* orthorhombic ordered Mo0.25W0.75S2 (space group Imm2), +0.8% equibiaxial strain in (001): PBE+D3(BJ) hole eff. mass (directional harmonic avg.) 0.676 m_e, strain energy per atom 0.927 meV per atom, mean in-plane stress (negative in compression) 1.210 GPa
* 8H-SiC (space group P63mc), +0.75% biaxial strain in the (0001) plane: PBE computed electronic band gap 1.75 eV [experiment: unstrained SiC (8H, P63mc): band gap = 2.86 eV (indirect, exciton gap)]
* HfSnS2Se2 (space group P3m1): HSE06@PBE computed electronic band gap 1.33 eV
* tetragonal TiCoNiSi2 (space group I-4m2): PBEsol computed electronic band gap 0.00 eV